Calculated properties

crystal; space group; system; theory; calculated bandgap [eV]
monoclinic InGaAlAs3 (indium gallium aluminum arsenide); Cm; uniaxial ε_[001] = +1%, ε⊥ = 0; HSE06@PBE; 1.20